- elementary step MoI₄(ads) + SiI₃(ads) → MoI₃(ads) + SiI₄(ads) on Mo/Si-terminated tetragonal MoSi₂(110): RPBE//rev-vdW-DF2 (remark: close to its periodic image, so may depend on the cell's size; no saddle was found on the path) E_max(proposed path) − ΣE(separately adsorbed reactants) 1.23 eV
- step RhCl(PF₃)₂* + Zn* → Rh(PF₃)₂* + ZnCl* on Rh(111) with a preadsorbed Zn coverage of 15.9 nm⁻², 1.57 nm² cell: r²SCAN+rVV10//rev-vdW-DF2 (remark: the same calculation in rev-vdW-DF2 missed its lab check on clean surfaces' barriers; it may split as it lands; the barrier may be too low, as DFT didn't follow the whole path; no saddle, as the path falls straight to the products; the slab's lower magnetic state isn't used; the top lies below the separated reactants or products) E_max(proposed path) − ΣE(separately adsorbed reactants) -0.16 eV
- the reaction MoBr2* + H* → MoBr* + HBr* on Si-terminated Mo5Si3(110): r²SCAN+rVV10//rev-vdW-DF2 (remark: the same calculation in rev-vdW-DF2 missed its lab check; no saddle, and the path may rise further; the top lies below the separated reactants or products) E_max(proposed path) − ΣE(separately adsorbed reactants) 2.64 eV